DFT results

We ran HSE06 hybrid DFT on SnSrSc2O6 [R3] and found that its calculated lowest direct bandgap is 5.077 eV.